Q: What does r2SCAN give for the (010) surface of AuSe3SrY in P2_1/m (8.2 Å thin film)?
A: The specific surface energy is 0.51 J/m^2.